Calculated properties

- ordered Cd$_{0.75}$Zn$_{0.25}$S in P-43m, cubic: r2SCAN total magnetic moment per atom 0.00 μB per atom
- NdInSb$_{2}$ in C222$_{1}$, orthorhombic: r2SCAN+rVV10 (remark: 4f moments left out) total magnetic moment per atom 0.00 μB per atom
- NaO$_{3}$ in Imm2, orthorhombic: PBE total magnetic moment per atom 0.00 μB per atom
- Cs$_{2}$NaInSb$_{2}$ in Ibam, orthorhombic: PBE total magnetic moment per atom 0.00 μB per atom